Simulation summary

With LAK on r2SCAN geometries, we obtain for an In atom (bonded to 6 O; 3.81 Å from the defect) at an O vacancy holding one H (charge +1; as H on metal; the missing O was bonded to 3 In and 1 Ga; nearest metals Ga at 1.7 Å, In at 2.2 Å, In at 2.5 Å, Ga at 3.3 Å and In at 3.4 Å) in amorphous In-Ga oxide (In:Ga = 3:1) (remark: such values missed their lab check, which had only other elements; a learned potential made the glass) a C_Q (e²qQ/h) of ¹¹⁵In of -160 MHz.
Calculations on a Hf atom (in CHCl2HfO2; bonded to 2 O and 2 Cl, and to 2 O of the surface) of the adsorbed product of the step O-HfCl3* + HCOOH → O-HfCl2(O2CH)* + HCl (earlier: HfCl4 binds at O-H and loses Cl as HCl) on low-cristobalite SiO₂ (101) facet terminated by single silanols at 4.9/nm² (θ = 0.61 nm⁻²) with r2SCAN+rVV10 (remark: the product may have lower forms) yield a vertical distance above the highest heavy atom of the adsorbate-free surface of 1.3 Å.
Calculations on SiH₃ adsorbed on Ir(111) with an Si precoverage of 7.8 nm⁻² (simulation cell of 1.03 nm² in the surface plane) with r2SCAN+rVV10//rev-vdW-DF2 (remark: the same calculation in rev-vdW-DF2 missed its lab check on clean surfaces; an adsorbed state may be short-lived) yield a change in adsorption energy relative to the clean surface (positive = weaker binding) of 0.38 eV.
With ωB97X-D3(BJ), we obtain for gaseous VO(OiPr)3⁻ (doublet, anion of: triisopropoxooxovanadium) a lowest Hirshfeld spin population on one isopropoxo ligand of 0.01 and a highest Hirshfeld spin population on one isopropoxo ligand of 0.05.
With DFT (r2SCAN), we obtain for Sn_Rh in cubic Rh (Fm-3m, cubic) a relaxation volume V_rel calculated with a supercell of 216 lattice sites of 5.7 Å^3, a distance from the point-defect atom to the closest rhodium atom of 2.73 Å and a Bader net charge of the tin atom forming the defect of 0.91 e.
Calculations on the Ru_Si defect 4.2 Å beneath the Si-terminated MnP-type RhSi(011) surface (b < a < c setting) with rev-vdW-DF2 yield a Ru height above the topmost atoms of the clean surface of -4.16 Å, an off-site displacement of Ru of 0.32 Å, a minimum Ru–Si interatomic distance of 2.41 Å, a minimum Ru–Rh interatomic distance of 2.47 Å, a Bader charge of the ruthenium atom of -0.10 e and a Δr_max (host atoms) of 0.39 Å.
Calculations on the gas-phase reaction SiCl2(OMe2) → SiCl2 + Me2O with a collision-limit estimate on CCSD(T)//PBE0-D3(BJ) (remark: not checked against measurements) yield an upper-limit estimate of log10(k_∞ / s⁻¹) at T = 200 °C of 10.8, an upper-limit estimate of log10(k_∞ / s⁻¹) at T = 300 °C of 11.9 and an upper-limit estimate of log10(k_∞ / s⁻¹) at T = 400 °C of 12.8.
Calculations on the gas-phase dissociative ionization e⁻ + Si(vinyl)3 → Si(vinyl)2 + C2H3⁺ + 2 e⁻ with r2SCAN-D4//ωB97X-D3(BJ) (remark: not checked against measurements) yield a thermochemical threshold E_th(0 K) of 11.91 eV.
Calculations on isopropoxodimethylaluminium adsorbed on a full inhibitor layer of bis(dimethylamino)dimethylsilane (bound by SiMe2(NMe2)2 → SiC4H12N* + C2H6N*; 1.3 per nm²), less one molecule per cell, on W(110) (clean surface) (lateral cell area: 1.48 nm²) with transition-state theory on optB88-vdW//r2SCAN+rVV10 (remark: not checked against measurements; with estimated vibrations) yield a k_B T² d ln k_des/dT for molecular desorption at 250 °C of 2.40 eV, a lg(k_des/s⁻¹), molecular desorption, T = 150 °C of -8.7, a lg(k_des/s⁻¹), molecular desorption, T = 250 °C of -3.2 and a lg(k_des/s⁻¹), molecular desorption, T = 350 °C of 0.5.
Calculations on tetragonal Pt₅TlP (P4/mmm, tetragonal) with DFT (r2SCAN) yield a lattice constant a of 3.970 Å and a lattice constant c of 7.158 Å.
Calculations on La-doped polar orthorhombic Hf₀.₅Zr₀.₅O₂ (Pca2₁) with La on 6.25% of cation sites and charge-compensating vacancies on 1.56% of O sites (lattice-matched to the polar phase's (111) plane under -3% biaxial strain, own minimum-energy orientation, cation disorder from a single Hf₁₅Zr₁₅La₂O₆₃ SQS) with DFT-PBEsol (remark: not checked against measurements) yield a shortest pseudocubic lattice parameter of 5.037 Å, a middle pseudocubic lattice parameter of 5.077 Å and a longest edge of the pseudocubic cell of 5.205 Å.
Calculations on Si on N's site next to a vacancy of N in β-Si3N4 (P63/m) (in its lowest form at each charge) with DFT (r2SCAN) (remark: the supercell may bias an open shell's anisotropy; not checked against measurements) yield a rate of change of the formation energy with equibiaxial tensile strain in (001), charge +1, Fermi level at the top of the valence band of -411 meV/%, a strain derivative of the defect formation energy for uniaxial stress along [100] (tensile strain positive), charge state +1, E_F at the VBM, minimum over defect orientations of -176 meV/% and an upper limit over orientations of the formation energy vs. tensile strain slope, uniaxial stress along [100], charge +1, Fermi energy at the valence band edge of -90 meV/%.